cubic trieuropium tetrasulfide (#220) by AM05 -> site-resolved spin magnetic moment of Eu 6.41 Bohr magnetons
tetragonal diiron arsenide (#129) by AM05 -> formation energy from the elements -0.12 eV/atom
B2 rhodium aluminide by r2SCAN+rVV10 -> unit cell dimension a 2.971 angstrom; vs experiment: a = 2.98 Å (CsCl type)
rock-salt LaTe (Fm-3m) by MS2 -> unit cell dimension a 6.425 angstrom; vs experiment: a = 6.41 Å (rock-salt)